Calculated properties

Formula; Case; Theory; Nuclear quadrupole coupling constant of ¹⁷O [MHz]; Atomic spin population (Voronoi partitioning) [electrons]
m-hafnium dioxide; point defect Os_Hf, charge +2, spin 1, about C1 symmetry, nucleus: O with 1 Os at 1.88 Å and 2 Hf at 2.22 to 2.26 Å, 1.88 Å from the atom with the most spin; r²SCAN on HSE06 geometries; -5.13; 0.147